Computed values

Within r²SCAN, LaAgSb2 in P4/nmm is found to have a resistivity rise at 300 K of 0.34 % per K, a resistivity at 77 K of 6.6 μΩ cm, a resistivity of 8nm wire along best of three axes at 300 K of 44 μΩ cm, a current weighted mean free path at 300 K of 11 nm, a Drude lifetime at 300 K of 8.0 fs and an electronic thermal conductivity by Wiedemann Franz at 300 K of 25 W/(m K). Within r²SCAN, C15 CaPt2 is found to have a resistivity rise at 300 K of 0.35 % per K, a resistivity at 77 K of 5.0 μΩ cm, a resistivity of 8nm wire along best of three axes at 300 K of 41 μΩ cm, a current weighted mean free path at 300 K of 5.2 nm, a Drude lifetime at 300 K of 8.2 fs and an electronic thermal conductivity by Wiedemann Franz at 300 K of 30 W/(m K).